{"compound": "MgZn2Te3", "space_group": "P3m1", "method": "PBEsol", "orientationally averaged effective hole mass (harmonic average) [m0]": 0.263}